According to HSE06 on r2SCAN geometries, an O atom (bonded to 2 In and 1 Ga; 2.38 Å from the defect) at interstitial H (charge -1; as a hydroxyl; nearest metals In at 2.6 Å, In at 2.7 Å, In at 2.7 Å, In at 2.7 Å and In at 2.7 Å) in a-InGaZnO (In:Ga:Zn = 4:1:1) (remark: such values missed their lab check; a learned potential made the glass; the structure isn't a minimum in HSE06; it may ionize in a larger cell; metals trap two of the electrons, and in HSE06 such forms are almost never as stable as charge +1) has an oxygen-17 quadrupolar coupling C_Q of 4.98 MHz.
According to r²SCAN, an O atom (bonded to 2 Ga and 1 Zn; 3.54 Å from the defect) at interstitial H (charge -1; as a hydroxyl; nearest metals Ga at 2.3 Å, Ga at 2.4 Å, Ga at 2.6 Å, Zn at 2.7 Å and Ga at 3.1 Å) in amorphous gallium zinc oxide with an atomic Ga:Zn ratio of 5:1 (remark: such values missed their lab check; a learned potential made the glass; metals trap two of the electrons) has an oxygen-17 quadrupolar coupling C_Q of 4.64 MHz and an EFG tensor asymmetry of 0.17.
According to HSE06 on r2SCAN geometries, an O atom (bonded to 1 Ga and 2 Zn; 3.48 Å from the defect) at an O vacancy with one H 3.5 Å away (charge -1; as H on metal; the missing O was bonded to 1 In, 1 Ga and 1 Zn; the metals nearest to the vacant site are Zn at 1.7 Å, In at 1.9 Å, In at 2.4 Å, Zn at 3.3 Å and In at 3.4 Å) in a-InGaZnO (In:Ga:Zn = 2:1:2) (remark: such values missed their lab check; a learned potential made the glass; it may ionize in a larger cell; metals trap two of the electrons, and in HSE06 such forms are almost never as stable as charge +1) has an oxygen-17 quadrupolar coupling C_Q of 4.75 MHz.
At the r²SCAN level, an O atom (of a hydroxyl; neighbours Zn at 2.07 Å (which has 4 O), In at 2.22 Å (6 O), In at 2.35 Å (6 O); H at 1.016 Å; 1.02 Å from the defect) at interstitial H (charge -1; as a hydroxyl; nearest metals Zn at 2.2 Å, Zn at 2.4 Å, In at 2.5 Å, Zn at 2.7 Å and In at 2.7 Å) in a-InGaZnO (In:Ga:Zn = 5:1:6) (remark: such values missed their lab check; a learned potential made the glass; it may ionize in a larger cell; metals trap two of the electrons, and in HSE06 such forms are almost never as stable as charge +1) shows an oxygen-17 quadrupolar coupling C_Q of 3.50 MHz and an EFG tensor asymmetry of 0.67.
At the LAK on r2SCAN geometries level, an O atom (bonded to 3 Ga at 1.81 to 2.21 Å) in Ga2O3 (amorphous) (quenched, defect-free, sample ID 7) (remark: such values missed their lab check; a learned potential made the glass) shows an oxygen-17 quadrupolar coupling C_Q of 3.98 MHz.
According to LAK on r2SCAN geometries, an O atom (bonded to 2 Ga and 1 Zn at 1.83 to 1.95 Å) in amorphous gallium zinc oxide with an atomic Ga:Zn ratio of 1:1 (quenched, defect-free, sample ID 8) (remark: such values missed their lab check; a learned potential made the glass) has an oxygen-17 quadrupolar coupling C_Q of 5.28 MHz.
At the r²SCAN level, an O atom (bonded to 3 In and 1 Ga; 3.40 Å from the defect) at interstitial H (charge -1; as a hydroxyl; nearest metals Ga at 2.5 Å, In at 2.7 Å, Ga at 2.7 Å, In at 2.9 Å and Ga at 3.1 Å) in a-InGaZnO (In:Ga:Zn = 3:1:1) (remark: such values missed their lab check; a learned potential made the glass; it may ionize in a larger cell; metals trap two of the electrons, and in HSE06 such forms are almost never as stable as charge +1; includes a lasting rearrangement of the glass) shows an oxygen-17 quadrupolar coupling C_Q of 2.11 MHz and an EFG tensor asymmetry of 0.49.
At the LAK on r2SCAN geometries level, an O atom (bonded to 1 In and 2 Ga at 1.88 to 2.15 Å) in amorphous indium gallium oxide with an atomic In:Ga ratio of 1:1 (quenched, defect-free, sample ID 6) (remark: such values missed their lab check; a learned potential made the glass) shows an oxygen-17 quadrupolar coupling C_Q of 5.35 MHz.